First-principles data

Rb2MnF5 in P4/mmm, no. 123, on the lattice of Cs2MnF5; rSCAN; magnetic moment per atom 0.5 μB per atom